Task: estimate the r2SCAN+D3(BJ) result for SbTeBr in #11.
Answer: theoretical band gap 0.9 eV

Task: estimate the DFT-PBEsol result for LaYRu4 in #216.
Answer: energy of formation -0.1 eV/atom

Task: estimate the DFT-PBEsol result for LaRhAs in #109 ((001) in-plane biaxial strain of -1.5%) (remark: without LO-TO splitting).
Answer: top optical phonon 252 cm-1

Q: What does v2-sregTM give for NbVF6 in #139 ((001) in-plane biaxial strain of +3%)?
A: The largest spin moment on one atom is 2.414 μB.